Calculated properties

We ran HSE06 on r2SCAN geometries on an In atom (bonded to 5 O; 3.90 Å from the defect) at interstitial H (charge -1; as a hydroxyl; nearest metals Zn at 2.3 Å, Ga at 2.3 Å, Ga at 2.5 Å, Ga at 2.6 Å and Zn at 2.9 Å) in amorphous form of InGaZnO4 (remark: such values missed their lab check, which had only other elements; a learned potential made the glass; it may ionize in a larger cell; metals trap two of the electrons, and in HSE06 such forms are almost never as stable as charge +1) and found that its ¹¹⁵In C_Q is 315 MHz.

We ran LAK on r2SCAN geometries on an In atom (bonded to 5 O; 3.75 Å from the defect) at an O vacancy (charge 0; the missing O was bonded to 1 Ga and 2 Zn; nearest metals Ga at 1.6 Å, Zn at 1.6 Å, Zn at 2.8 Å, Zn at 3.0 Å and Zn at 3.3 Å) in a-InGaZnO (In:Ga:Zn = 2:1:1) (remark: such values missed their lab check, which had only other elements; a learned potential made the glass) and found that its ¹¹⁵In C_Q is 284 MHz.